{"formula": "α-Al2O3", "sg": "R-3c", "case": "Y on Al's site next to Zn on Al's site, charge 0, spin 1/2, about C1 symmetry, nucleus: Al with 6 O at 1.85 to 1.96 Å, 1.92 Å from the atom with the most spin", "xc": "DD-PBE0 on HSE06 geometries", "quadrupole coupling eQVzz/h of ²⁷Al [MHz]": 3.91, "net spin on the atom (in its Voronoi cell) [electrons]": -0.003}